Compound  Symmetry  Functional  Result
ordered Sn₀.₂₅Si₀.₂₅Ge₀.₅  R3m, no. 160  DFT (r2SCAN)  average volume per atom 24.9 Å3/atom
CsAgO2  C2/c  DFT-PBEsol  lowest optical-branch frequency at the BZ center (negative for an imaginary mode) 49.29 cm^-1; relative permittivity εr (electronic contribution, averaged over directions) 3.867; direction-averaged n(0) 1.966